Computed values

1. Ni2Si3 (space group P63/mmc), Al substituting for Ni, 1 in 12: r2SCAN+rVV10 density of states within about 0.4 eV of the Fermi level 0.258 states/eV per atom
2. Sr2La2MgIn3 (space group R3m, #160): DFT-HSE06 density of states within about 0.4 eV of the Fermi level 0.571 states/eV per atom
3. Ti6Al2N (space group Fm-3m, #225): DFT-PBEsol density of states within about 0.4 eV of the Fermi level 1.058 states/eV per atom
4. Sc2SbBi (space group P63/mmc, #194), cadmium at the scandium position, substitution level 1/16: r2SCAN+SOC density of states within about 0.4 eV of the Fermi level 0.242 states/eV per atom
5. NbRu3Ni2Al4 (space group Amm2, #38): DFT-HSE06 density of states within about 0.4 eV of the Fermi level 0.341 states/eV per atom
6. Ba2Au5Ge3 (space group P-4m2, #115), neutral barium-site vacancy, simulation box of 30 atoms: DFT-r2SCAN density of states within about 0.4 eV of the Fermi level 0.343 states/eV per atom
7. TiNb3C2N2 (space group R3m, #160), neutral nitrogen-site vacancy (next to 3 Nb and 3 Ti), simulation box of 32 atoms: DFT-PBEsol density of states within about 0.4 eV of the Fermi level 0.344 states/eV per atom
8. HfTi3Mo4C8 (space group P2/m, #10), neutral carbon-site vacancy (site 1 of 3), simulation box of 32 atoms: DFT-r2SCAN density of states within about 0.4 eV of the Fermi level 0.329 states/eV per atom
9. W5Mo2C7 (space group P-6m2, #187): rSCAN density of states within about 0.4 eV of the Fermi level 0.184 states/eV per atom
10. SnSi3C2Ge2 (space group P3m1, #156): PBEsol+D3 density of states within about 0.4 eV of the Fermi level 0.119 states/eV per atom
11. Ca3AuAl3Ge2 (space group P31m, #157), lead at the aluminum position, substitution level 1/9: r2SCAN+SOC density of states within about 0.4 eV of the Fermi level 0.209 states/eV per atom
12. VRuCoPt (space group Pmmm), neutral Pt-on-V antisite, 32-atom cell: BEEF-vdW density of states within about 0.4 eV of the Fermi level 0.997 states/eV per atom
13. Sc4RuIr3 (space group I4/mmm, #139): DFT-HSE06 density of states within about 0.4 eV of the Fermi level 0.247 states/eV per atom
14. Sr2Ir3CuGa4 (space group P-4m2, #115), calcium at the strontium position, 25% Ca-doped: DFT-r2SCAN density of states within about 0.4 eV of the Fermi level 0.436 states/eV per atom
15. TaWN2 (space group P3m1, #156): DFT-PBEsol density of states within about 0.4 eV of the Fermi level 0.596 states/eV per atom
16. Pd12CuSb3 (space group P4/mmm): DFT-r2SCAN density of states within about 0.4 eV of the Fermi level 0.496 states/eV per atom
17. Ti5Se4 (space group I4/m, #87): PBEsol+SOC density of states within about 0.4 eV of the Fermi level 0.743 states/eV per atom
18. Ba2PdCuN (space group P4/mmm, #123), chlorine at the nitrogen position, substitution level 1/6: SCAN+rVV10 density of states within about 0.4 eV of the Fermi level 0.264 states/eV per atom
19. HfTi7N4 (space group Imm2, #44), neutral nitrogen-site vacancy (site 2 of 3), simulation box of 36 atoms: HISS density of states within about 0.4 eV of the Fermi level 0.373 states/eV per atom
20. RuCu2Al3 (space group P4/mmm), neutral C interstitial, 24-atom cell: optB88-vdW density of states within about 0.4 eV of the Fermi level 0.227 states/eV per atom
21. HfFe5B2 (space group Immm, #71): OFR2 density of states within about 0.4 eV of the Fermi level 0.572 states/eV per atom, spin polarisation near the Fermi level -19.59 %, largest spin moment on one atom 1.993 μB
22. Sc3PdGa5 (space group P31m, #157), neutral scandium-site vacancy, simulation box of 27 atoms: DFT-PBEsol density of states within about 0.4 eV of the Fermi level 0.384 states/eV per atom
23. ZrMoN2 (space group Pnma): DFT-PBEsol density of states within about 0.4 eV of the Fermi level 0.310 states/eV per atom, shear modulus (Hill average) 163.4 GPa, Young's modulus (Hill average) 415.8 GPa, Poisson's ratio (Hill average) 0.272, longitudinal speed of sound in a polycrystal 7.937 km/s, transverse speed of sound in a polycrystal 4.441 km/s
24. MgMnSn4 (space group Fmmm, #69): DFT-PBEsol density of states within about 0.4 eV of the Fermi level 0.556 states/eV per atom, largest spin moment on one atom 2.040 μB
25. 6R-calcium disilicide, scandium at the calcium position, substitution level 1/8: DFT-PBEsol density of states within about 0.4 eV of the Fermi level 0.264 states/eV per atom
26. Zr3In4 (space group P4/mbm, #127): DFT-r2SCAN density of states within about 0.4 eV of the Fermi level 0.650 states/eV per atom
27. Sr4CaAl9 (space group R-3m, #166): optB88-vdW density of states within about 0.4 eV of the Fermi level 0.447 states/eV per atom
28. Ti4Ta2MoWAl16 (space group Pm): GAM (remark: doubtful: the cells may differ in a second way, such as a distortion that only some of them made, so their differences needn't come from the stated change) density of states within about 0.4 eV of the Fermi level 0.549 states/eV per atom, energy of mixing from Ti2TaMoAl8 and Ti2TaWAl8 in the Amm2 structure -1.114 meV/atom
29. Ti6RuAlC4 (space group P-6m2, #187), neutral carbon-site vacancy (site 2 of 2), simulation box of 48 atoms: HSE12s density of states within about 0.4 eV of the Fermi level 0.329 states/eV per atom
30. beta-diniobium carbide, zirconium at the niobium position, substitution level 1/18: DFT-HSE06 density of states within about 0.4 eV of the Fermi level 0.378 states/eV per atom
31. ZrNbCN (space group P4mm, #99), hafnium at the niobium position (next to 1 C and 5 N), 25% Hf-doped: DFT-r2SCAN density of states within about 0.4 eV of the Fermi level 0.320 states/eV per atom
32. W3MoMn8 (space group P3m1, #156), neutral tungsten on the manganese site (site 1 of 4), simulation box of 36 atoms: DFT-PBEsol density of states within about 0.4 eV of the Fermi level 1.244 states/eV per atom